{"formula": "amorphous Ga-Zn oxide (Ga:Zn = 1:2)", "case": "O atom (bonded to 1 Ga and 3 Zn; 3.20 Å from the defect) at an O vacancy (charge +2; the missing O was bonded to 1 Ga and 3 Zn; nearest metals Zn at 2.1 Å, Zn at 2.3 Å, Zn at 2.5 Å, Ga at 3.1 Å and Zn at 3.3 Å)", "xc": "DFT (r2SCAN)", "remark": "such values missed their lab check; a learned potential made the glass; includes a lasting rearrangement of the glass", "nuclear quadrupole coupling constant C_Q of ¹⁷O [MHz]": 2.61, "EFG tensor asymmetry": 0.82}
{"formula": "a single W adatom on Mo(110) with Ge in a quarter of its top layer", "xc": "transition-state theory on PBEsol with r2SCAN+rVV10's prefactor", "remark": "not checked against measurements; the added element's arrangement is assumed", "hopping rate per path in the easiest direction at 25 °C [s⁻¹]": 2.7e-06, "hopping rate per path in the easiest direction at 100 °C [s⁻¹]": 0.011, "hopping rate per path in the easiest direction at 250 °C [s⁻¹]": 130, "hopping rate per path in the easiest direction at 400 °C [s⁻¹]": 24000}
{"formula": "zinc-blende GaAs", "sg": "F-43m", "case": "vacancy of As next to interstitial H, charge +2, C3v symmetry, local vibrational mode: the highest of 2, mainly a stretch of Ga-H", "xc": "PBEsol at r2SCAN's lattice", "ω_harm (64-site cell, 1 k-point) [1/cm]": 1555}
{"formula": "clean Ir(111)", "case": "ordered monolayer of the sulfonic acid C18H38O3S (R-SO3H → RSO3* + ½ H2, R = octadecyl), 1-molecule cell, 5.24 molecules/nm²", "xc": "rev-vdW-DF2", "remark": "not checked against measurements", "surface work function prior to functionalisation [eV]": 5.79}
{"formula": "a-In-Zn-O (cation ratio In:Zn = 1:1)", "case": "O atom (neighbours In at 2.07 Å (which has 5 O), In at 2.21 Å (6 O), In at 2.26 Å (6 O), In at 2.51 Å (5 O); 2.67 Å from the defect) at an O vacancy (charge 0; the missing O was bonded to 4 In; nearest metals In at 1.4 Å, In at 2.0 Å, In at 2.4 Å, In at 2.5 Å and Zn at 3.3 Å)", "xc": "LAK with a full core hole on r2SCAN geometries", "remark": "such values missed their lab check; a learned potential made the glass", "O K-edge XANES onset shift (same atom, with defect minus without) [eV]": -0.40, "shift in the center of gravity of the O K-edge absorption relative to the same atom without the defect [eV]": -0.01}
{"formula": "amorphous InGaZnO_x (In/Ga/Zn molar ratio 1/2/1)", "case": "O atom (bonded to 1 In, 1 Ga and 1 Zn; 3.65 Å from the defect) at an O vacancy with one H 3.3 Å away (charge -1; as H on metal; the missing O was bonded to 2 Ga and 1 Zn; the metals nearest to the vacant site are In at 1.5 Å, Ga at 1.8 Å, Zn at 2.1 Å, In at 3.2 Å and Ga at 3.3 Å)", "xc": "LAK on r2SCAN geometries", "remark": "such values missed their lab check; a learned potential made the glass; metals trap two of the electrons, and in HSE06 such forms are almost never as stable as charge +1", "nuclear quadrupole coupling constant C_Q of ¹⁷O [MHz]": 5.16}
{"formula": "a 6-atom Bi cluster on monolayer 1T-SnS2", "case": "lowest form found, unreacted with the surface", "xc": "rev-vdW-DF2", "remark": "the same calculation in r2SCAN+rVV10 missed its lab check", "per-atom atomization energy of the supported cluster, to free atoms and the bare surface [eV]": 2.45, "E_frag (4 + 2 atoms, fragments adsorbed) [eV]": 1.28, "E_frag (3 + 3 atoms, fragments adsorbed) [eV]": 1.14}
{"formula": "hydroxylated monoclinic ZrO2(-111), with 4.5 bridging OH per nm²", "case": "ordered monolayer of the aminosilane C16H37NSi (O-H* + R-SiMe2(NMe2) → O-SiMe2R* + HNMe2, R = dodecyl), 2.25 molecules per nm², 1 per cell", "xc": "optB88-vdW on rev-vdW-DF2 geometries", "remark": "not checked against measurements; includes a rearrangement of the surface", "average reaction energy per adsorbate (uncoated surface and gas as reference, negative = favourable) [eV]": -2.25}
{"formula": "orthorhombic hafnium oxide (HfO2)", "sg": "No. 29", "case": "W_Hf defect, charge -2, spin 1, about C1 symmetry, nucleus: O with 3 Hf at 2.02 to 2.76 Å and 1 W at 2.09 Å, 2.09 Å from the atom with the most spin", "xc": "r2SCAN on HSE06 geometries", "remark": "this charge is never the stable one; the electron may be partly the host's own", "electric quadrupole interaction constant eQV_zz/h of O-17 [MHz]": -2.54, "integrated spin magnetization in the atom's Voronoi volume [electrons]": 0.071}
{"formula": "a-Ga-Zn-O (cation ratio Ga:Zn = 2:1)", "case": "Zn atom (bonded to 5 O; to 3 O without the defect; 2.54 Å from the defect) at an O vacancy (charge +2; the missing O was bonded to 2 Ga and 1 Zn; nearest metals Ga at 1.9 Å, Ga at 2.2 Å, Zn at 2.5 Å, Ga at 3.4 Å and Ga at 3.5 Å)", "xc": "DFT (r2SCAN)", "remark": "not checked against measurements; a learned potential made the glass; without the cell's charged background, about 0.2 eV higher per unit of positive charge; with the core hole its sign may differ", "initial-state zinc 1s core-electron binding energy minus its mean value in the film without defects [eV]": 0.39, "initial-state Zn 1s core-level shift (CLS) from the same atom's binding energy in the pristine structure [eV]": 0.05}
{"formula": "P_Si–H complex near the interface between SiO2 and the polar faces of 4H-SiC", "case": "interface 1 (SiO2 on the silicon face, (0001), of 4H-SiC), 5.8 Å into the 4H-SiC", "xc": "hybrid DFT (HSE06)", "remark": "one site in one model; the passivant doesn't stay bonded at the defect; this method missed its lab check", "ε(+2/0) − E_VBM, 4H-SiC [eV]": 1.38}
{"formula": "diamond (Fd-3m) with Sn on 1.56% of the C sites (2.8×10²¹ cm⁻³)", "case": "periodic array of neutral dopants, at the undoped r2SCAN lattice", "xc": "DFT (r2SCAN)", "remark": "not checked against measurements", "calculated band gap change due to dopant-induced lattice strain alone [eV]": -0.111}
{"formula": "bare wurtzite ZnO(10-10)", "case": "ordered monolayer of the amine C6H7N (R-NH2 → RNH2*, R = phenyl), 2.39 molecules per nm², 2 per cell", "xc": "BEEF-vdW on rev-vdW-DF2 geometries", "remark": "not checked against measurements", "average reaction energy per adsorbate (uncoated surface and gas as reference, negative = favourable) [eV]": -1.32}
{"formula": "the reactant complex of the gas-phase protolysis RuO(OH)2F2 + H2O → RuO(OH)3F + HF", "case": "singlet", "xc": "ωB97M-V//ωB97X-D3(BJ)", "remark": "not checked against measurements", "relative enthalpy at 298 K (vs. separated reactants) [kJ/mol]": -30.7}
{"formula": "rhodium at the coincidence-lattice interface of copper (111) with the nitrogen-terminated (111) face of TiN", "case": "on the highest-compression Cu site, 1 solute per 0.66 nm², 4:3 surface-cell ratio, 30° in-plane rotation, TiN under -2.4% and -2.4% strain", "xc": "DFT (r2SCAN)", "remark": "not checked against measurements; an idealized interface, with no sites tried inside the TiN", "ΔE_seg (bulk Cu substitutional reference, negative = exothermic segregation) [eV]": 0.59}
{"formula": "TiN(111) slab capped by a complete layer of NH in place of the next N plane", "case": "C atom (in C2H6Al; bonded to 3 H and Al; one of 2 alike) of the adsorbed product of the step N-H* + AlMe3 → N-AlMe2* + CH4, 1.08 nm⁻² coverage", "xc": "r2SCAN ΔSCF on r2SCAN+rVV10 geometries", "remark": "not checked against measurements; an idealized termination; the product may have lower forms", "initial-state part of the C 1s shift (relative to C bonded to 3 H and Al in gaseous AlMe3, after adding the adsorbate-free surface's work function) [eV]": -1.43}